Computed values

compound & space group & method & ρ [g/cm3] & energy relative to competing phases [meV per atom] & crystal binding energy relative to isolated atoms [eV per atom] & total DOS at the Fermi energy [per eV per atom] \\
\hline
Hf2Ta6C7 & P4332 & DFT-r2SCAN & 13.89 & -6 & 8.42 & 0.20 \\